## UPt3 in P63/mmc, (0001) surface, 5.0 Å film
r2SCAN meta-GGA results
electronic DOS in a window of about ±0.2 eV centered on the Fermi energy: 1.217 states/eV per atom
spin polarization P close to the Fermi level: 71.46 %
maximum site-projected spin moment: 1.885 μB

## tetragonal Y2Ir5P2 in P4/mmm, neutral vacant iridium site (12-fold site), 36-atom cell, from the pure elements
DFT-LDA results
remark: doubtful: it includes the strain energy of another functional's geometry
E_form: 2.14 eV

## Ta4Ru5Co in C2/m
DFT (PBEsol) results
E_f: -0.30 eV atom⁻¹

## Mg2Si in Fm-3m, Bi substituting for Si, 1 in 16
HSE06 hybrid DFT results
computed largest Eg near the Fermi energy: 0.395 eV
computed occupied-unoccupied gap: 0.000 eV
measured: undoped Mg2Si (cubic, Fm-3m): band gap = 0.77 eV

## anatase TiO2(1 1 0), 5.3 Å film
LAK results
remark: doubtful: it includes the strain energy of another functional's geometry
surface energy: 1.36 J/m^2
measured: TiO2 (anatase, I41/amd): mean surface energy = 0.74 J/m² (anhydrous surface)

## monoclinic Sc3RhZn8 in Cm
HSE06 hybrid DFT results
electronic DOS in a window of about ±0.4 eV centered on the Fermi energy: 0.358 states/eV per atom

## Y4GaAsS2 in P2/m, Cl substituting for S (site 2 of 2), 1 in 8
DFT (PBEsol) results
substitution energy: 1.16 eV

## rhombohedral Y2Sc4InN7 in R-3m, hafnium atom occupying a scandium lattice site (site 2 of 2), 1 in 12
TM results
computed largest Eg near the Fermi energy: 0.359 eV
computed occupied-unoccupied gap: 0.000 eV